Q: What does PBE0-D3(BJ)//ωB97X-D3(BJ) give for the gas-phase dissociative ionization e⁻ + Pt(CO)2(SMe2) → Pt(CO)2⁺ + Me2S + 2 e⁻ (remark: not checked against measurements)?
A: The 0 K thermochemical threshold energy is 9.85 eV.